DFT results

Task: estimate the DFT (r2SCAN) result for Pt3Te2 (C2/c).
Answer: bulk modulus 139 GPa